First-principles data

compound, space group, method, volumetric heat capacity at 298 K in the harmonic approximation (r2SCAN) [MJ/(m³·K)]
Na6AgF12, "P-1, #2", "r2SCAN, harmonic", 2.72